Calculated properties

With DFT-PBEsol, we obtain for Ti2WAl3 (P-3m1) a density of states within about 0.2 eV of the Fermi energy of 0.357 states/eV per atom, a shear modulus (VRH average) of 63.45 GPa, a polycrystalline Young's modulus (Hill) of 165.9 GPa, an elastic tensor component C11 of 260.5 GPa, an elastic tensor component C12 of 126.0 GPa and an elastic tensor component C13 of 44.32 GPa. Calculations on Ni7Ag (Fm-3m) (on the lattice of Pd7Ag) with hybrid DFT (HSE06) yield a theoretical bandgap of 0.00 eV. With DFT (r2SCAN), we obtain for Al3AsSb2 (No. 156) a mean atomic volume of 27.3 Å^3/atom. With DFT-PBEsol, we obtain for IrScLa (No. 129) (remark: without LO-TO splitting) a highest phonon wavenumber at q = 0 (without LO–TO splitting) of 252 1/cm. With BLYP, we obtain for Sr2As (No. 139) a mean atomic volume of 35.0 Å^3/atom. With TM, we obtain for Ti3Mn3IrRh2Sn3 (Imm2) (remark: doubtful: the cell isn't fully relaxed) a mean atomic volume of 14.7 Å^3/atom. Calculations on CrB-type YGe (-2.4% uniaxial strain along [100]) with DFT (r2SCAN) yield a lowest Γ-point phonon frequency excluding acoustic modes (imaginary reported as negative) of 110.0 1/cm. With DFT (r2SCAN), we obtain for epsilon-InAu3 (-0.75% biaxial strain in the (001) plane) a maximum first-shell In–neighbour separation r_max of 3.046 Å and a relative change in the (001) interplanar spacing of 0.959 %. Measurements on PbO2 (P42/mnm) find a formation enthalpy of -274 kJ/mol (298 K). With hybrid DFT (HSE06), we obtain for PbO2 (No. 141) a ΔHf of -0.69 eV atom⁻¹. With DFT (r2SCAN), we obtain for HfZrO4 (Pc) (+1% biaxial strain in the (001) plane) an E_strained − E_unstrained of 3.173 meV per atom and an avg. in-plane stress (+ = tension) of 4.497 GPa. With DFT (r2SCAN), we obtain for Lu2O2S (No. 164) a lowest Γ-point phonon frequency excluding acoustic modes (imaginary reported as negative) of 103.8 1/cm, an average lattice thermal conductivity at 300 K of 15.07 W/(m·K), a 300 K lattice thermal conductivity (LTC) transverse to the c axis of 17.05 W/(m·K), a c-axis lattice thermal conductivity at 300 K of 11.12 W/(m·K) and an average lattice thermal conductivity of the isotopically pure crystal at 300 K of 15.13 W/(m·K). With DFT (r2SCAN), we obtain for IrFe3Sc2 (No. 166) (remark: doubtful; without LO-TO splitting) a highest phonon wavenumber at q = 0 (without LO–TO splitting) of 332 1/cm.